Calculated properties

| Formula | Space group | Method | Remark | ΔEf [eV atom⁻¹] |
|---|---|---|---|---|
| Mo₂Ti₂S₃Te₅ | P3m1, #156 | PET-OMAD-S (machine-learned potential) | doubtful: it includes the strain energy of another functional's geometry | -0.6 |